DFT results

Formula	Space group	System	Functional	Remark	Result
a-BN with sp² hybridization	-	one H2 molecule, transition state at a single cell's bottleneck: centre to nearest atom of the empty glass 1.6 Å, shortest guest–glass separation H···N 1.50 Å	r2SCAN+rVV10	the glass is a bond-switching model; for the intact gas, which may also react with the glass; the gas reacts beyond the saddle	maximum guest harmonic frequency in the frozen-host approximation 3680 1/cm; harmonic vibrational frequency of the guest's 2nd highest mode with the glass atoms frozen 1210 1/cm; 3rd highest harmonic frequency from the guest-only partial Hessian 1000 1/cm; 4th highest harmonic vibrational wavenumber of the guest in the rigid glass 890 1/cm; 5th highest harmonic vibrational wavenumber of the guest in the rigid glass 750 1/cm
amorphous Ga-Zn oxide (Ga:Zn = 1:2)	-	O atom (neighbours Ga at 1.87 Å (which has 4 O), Zn at 1.95 Å (4 O), Zn at 2.01 Å (4 O), Zn at 2.05 Å (4 O)), defect-free, quenched sample 1	LAK ΔSCF on r2SCAN geometries	not checked against measurements; a learned potential made the glass	O 1s core-level shift (CLS) from the mean O binding energy in the pristine film 0.45 eV
(La, Ta) co-doped monoclinic ZrO2 (P21/c) with 6.25% La and 6.25% Ta on the cation sites	-	stress-free, Zr28La2Ta2O64 SQS supercell, one configuration	r2SCAN	not checked against measurements	short lattice constant of the pseudocubic cell 5.185 Å; intermediate pseudocubic lattice parameter 5.247 Å; longest cell edge in the pseudocubic setting 5.363 Å
BH3* dissociation to BH2* + H* at the (111) surface of iridium	-	-	rev-vdW-DF2	this method missed its lab check; the saddle is mainly another motion than the bond's breaking; further bonds break past the saddle	ETS − EIS, with the adsorbed reactant as initial state 0.01 eV; saddle-point energy with respect to the gaseous reactant -2.77 eV
AlH(Me-amd) adsorbed on Al-terminated RuAl(100)	-	Me-amd: N,N'-dimethylacetamidinate	r2SCAN+rVV10//rev-vdW-DF2	the same calculation in rev-vdW-DF2 missed its lab check; some starts fell apart, so it may be short-lived	formation energy (reference phases: Al(s), CH4(g), NH3(g), H2(g)) 3.04 eV
low-cristobalite SiO2(101) carrying 4.9 single (Q³) SiOH groups per 100 Å²	-	reaction O-SiHMe2* + H → O-SiHMe(CH2)* + H2 (hydrogen abstraction by a radical; following O-H* + SiH2Me2 → O-SiHMe2* + H2; the grafted Si is bonded to one O of the surface), in-plane supercell area of 1.63 nm²	r2SCAN+rVV10	-	highest occupied level of the slab relative to the vacuum level before the reaction -7.60 eV; slab ε_LUMO referenced to the vacuum level (before reaction) -1.40 eV; out-of-plane dipole moment change per cell from the starting surface to the transition state (outward positive) -0.12 e Å
reaction Mo((CH3)3CN)2(N(CH3)2)2(g) + 6 AlH3(N(CH3)3)(g) → Mo(s) + 6 AlH2(N(CH3)2)(g) + 4 N(CH3)3(g) + 3 C2H6(g)	-	-	rev-vdW-DF2	this method missed its lab check, putting depositions too far uphill	ZPE-uncorrected reaction energy (electronic energies only) 0.72 eV; ΔG at 200 °C with each gas at 1 bar -3.82 eV; ΔG at 300 °C with each gas at 1 bar -4.74 eV; ΔG at 400 °C with each gas at 1 bar -5.66 eV
pseudomorphic Ni film on fcc Co(100)	-	1-monolayer film	r2SCAN+rVV10	-	surface work function 4.66 eV; shortest adlayer–Co(substrate) interatomic distance, first adlayer 2.41 Å; Bader charge per atom in the first layer -0.09 e; magnitude of the Hirshfeld spin moment per top-layer atom 0.83 Bohr magnetons; surface d-band center vs. EF, top layer -1.82 eV
gaseous CrO2H	-	name: hydridodioxochromium	ωB97M-V//ωB97X-D3(BJ)	not checked against measurements	AEA 3.19 eV
aqueous cleavage of the Si-O bond of Si(CH2SiH3)(OH)2-OSiH3 (a cluster model of a low-k film or a silane's monolayer) by water	-	in neat water with 3 additional explicit waters, associative route	ωB97M-V/SMD//B3LYP-D4	this method missed its lab check; in ωB97M-V/SMD it lies below a neighboring minimum, so is no barrier from that side	Gibbs free energy of the first transition state (Si-O bond formation and 2 H transfers) relative to the separated reactants at 25 °C 100.2 kJ/mol; ΔG(separated reactants → TS2) for Si–O bond cleavage with transfer of hydrogen at 25 °C 96.0 kJ/mol
ZrRhGe	Pnma	r2SCAN structure, axes b < a < c	r2SCAN + Boltzmann transport with a constant relaxation time	this method missed its lab check on Hall coefficients for a constant mean free path	ordinary low-field Hall coefficient RH for B ∥ a at 295 K (negative for electrons) -0.569 ×10⁻¹⁰ m³/C; normal Hall coefficient at 295 K (low field along b, negative for n-type conduction) 2.14 ×10⁻¹⁰ m³/C; 295 K low-field ordinary Hall coefficient (B along c, electrons negative, holes positive) 1.58 ×10⁻¹⁰ m³/C; direction-averaged ordinary low-field Hall coefficient RH at 295 K (negative for electrons) 1.05 ×10⁻¹⁰ m³/C
SiClI adsorbed on the Si-terminated NiSi2(111) surface	-	-	rev-vdW-DF2	this method missed its lab check; some starts fell apart, so it may be short-lived	E_f (vs. HCl(g), SiH4(g), HI(g), H2(g)) -2.05 eV